DFT results

[PBEsol on HSE06 geometries] Si (silicon), nickel on a lattice site, charge -2, spin 1, about C3v symmetry, nucleus: Si with 4 Si at 2.34 to 2.36 Å, 3.95 Å from the atom with the most spin, mean of 3 alike (remark: the isotropic part lacks core polarization): isotropic part of the ²⁹Si hyperfine tensor = 1.24 MHz, ²⁹Si dipolar hyperfine coupling T (A∥ = a_iso + 2T) = -0.51 MHz